N2 on the Si-terminated PtSi(011) surface (axes b < a < c) | rev-vdW-DF2 | ΔE_ZPE upon adsorption 0.02 eV | net QTAIM charge on the adsorbate -0.03 e | adsorption-induced work function shift Δφ for a surface area of 1.58 nm² per adsorbate -0.01 eV | largest harmonic frequency of the adsorbed species 2342 cm-1
CH3CHCHC(CH3)O on Al/Ir-terminated IrAl(110) | rev-vdW-DF2 | ΔE_ZPE upon adsorption 0.04 eV | net QTAIM charge on the adsorbate -0.85 e | adsorption-induced work function shift Δφ for a surface area of 1.02 nm² per adsorbate -0.59 eV | largest harmonic frequency of the adsorbed species 3037 cm-1
cyclo-CH2CH2CH2CH2CH2CH2 adsorbed on Rh(211) | rev-vdW-DF2 | ΔE_ZPE upon adsorption -0.09 eV | net QTAIM charge on the adsorbate 0.04 e | adsorption-induced work function shift Δφ for a surface area of 1.07 nm² per adsorbate -0.63 eV | largest harmonic frequency of the adsorbed species 2971 cm-1
CH3CH(CH3)CH3 adsorbed on Al-terminated Al3Ta(110) | rev-vdW-DF2 | ΔE_ZPE upon adsorption 0.01 eV | net QTAIM charge on the adsorbate -0.08 e | adsorption-induced work function shift Δφ for a surface area of 1.4 nm² per adsorbate -0.06 eV | largest harmonic frequency of the adsorbed species 2992 cm-1
CH3I adsorbed on Ru/Si-terminated CsCl-type RuSi(110) | rev-vdW-DF2 | ΔE_ZPE upon adsorption 0.02 eV | net QTAIM charge on the adsorbate 0.15 e | adsorption-induced work function shift Δφ for a surface area of 0.97 nm² per adsorbate -0.91 eV | largest harmonic frequency of the adsorbed species 3101 cm-1
Co(CO)4 on Co/Si-terminated CoSi2(110) | rev-vdW-DF2 (remark: a pose with a barely broken bond is lower; some starts fell apart, so it may be short-lived) | ΔE_ZPE upon adsorption 0.01 eV | net QTAIM charge on the adsorbate -1.15 e | adsorption-induced work function shift Δφ for a surface area of 1.21 nm² per adsorbate 0.17 eV | largest harmonic frequency of the adsorbed species 2047 cm-1
(CH3)3CNH2* on Mo(110) | rev-vdW-DF2 | ΔE_ZPE upon adsorption 0.02 eV | net QTAIM charge on the adsorbate 0.00 e | adsorption-induced work function shift Δφ for a surface area of 1.12 nm² per adsorbate -1.09 eV | largest harmonic frequency of the adsorbed species 3338 cm-1
CH3CHCH2 on Hf/N-terminated HfN(100) | rev-vdW-DF2 (remark: the program warned about an electronic state) | ΔE_ZPE upon adsorption -0.05 eV | net QTAIM charge on the adsorbate -1.10 e | adsorption-induced work function shift Δφ for a surface area of 1.03 nm² per adsorbate 0.49 eV | largest harmonic frequency of the adsorbed species 2945 cm-1
CO2 adsorbed on Mo/N-terminated β-Mo2N(001) | rev-vdW-DF2 | ΔE_ZPE upon adsorption 0 eV | net QTAIM charge on the adsorbate -1.19 e | adsorption-induced work function shift Δφ for a surface area of 1.08 nm² per adsorbate 0.56 eV | largest harmonic frequency of the adsorbed species 1216 cm-1
AlH3(N(CH3)3) on Co(0001) | rev-vdW-DF2 | ΔE_ZPE upon adsorption 0.01 eV | net QTAIM charge on the adsorbate 0.60 e | adsorption-induced work function shift Δφ for a surface area of 0.85 nm² per adsorbate -2.73 eV | largest harmonic frequency of the adsorbed species 3042 cm-1
CH3I adsorbed on Si-terminated TaSi2(10-12) | rev-vdW-DF2 | ΔE_ZPE upon adsorption 0.01 eV | net QTAIM charge on the adsorbate 0.01 e | adsorption-induced work function shift Δφ for a surface area of 1.53 nm² per adsorbate -0.55 eV | largest harmonic frequency of the adsorbed species 3101 cm-1
cyclic C(CH2CH3)(SiCl3)CHCHCHCH adsorbed on Si-terminated NiSi2(111) | rev-vdW-DF2 | ΔE_ZPE upon adsorption 0.01 eV | net QTAIM charge on the adsorbate -1.10 e | adsorption-induced work function shift Δφ for a surface area of 1.54 nm² per adsorbate 0.04 eV | largest harmonic frequency of the adsorbed species 3109 cm-1
SiCl2F2 adsorbed on Si-terminated C49-TiSi2(021) (axes a < c < b) | rev-vdW-DF2 | ΔE_ZPE upon adsorption 0.02 eV | net QTAIM charge on the adsorbate -0.05 e | adsorption-induced work function shift Δφ for a surface area of 1.36 nm² per adsorbate 0.04 eV | largest harmonic frequency of the adsorbed species 939 cm-1
cyclo[C(CHCH3)CHCHCHCH] ring adsorbed on Si-terminated IrSi(011) (b < a < c setting) | rev-vdW-DF2 | ΔE_ZPE upon adsorption 0.05 eV | net QTAIM charge on the adsorbate -1.08 e | adsorption-induced work function shift Δφ for a surface area of 1.57 nm² per adsorbate -0.33 eV | largest harmonic frequency of the adsorbed species 3118 cm-1
NH3 on Si-terminated MnP-type RhSi(011), axes b < a < c | rev-vdW-DF2 | ΔE_ZPE upon adsorption 0.11 eV | net QTAIM charge on the adsorbate 0.01 e | adsorption-induced work function shift Δφ for a surface area of 1.58 nm² per adsorbate -0.76 eV | largest harmonic frequency of the adsorbed species 3404 cm-1
AlH3* on Ru(0001) | rev-vdW-DF2 | ΔE_ZPE upon adsorption 0.07 eV | net QTAIM charge on the adsorbate 0.53 e | adsorption-induced work function shift Δφ for a surface area of 1.02 nm² per adsorbate 0.01 eV | largest harmonic frequency of the adsorbed species 1895 cm-1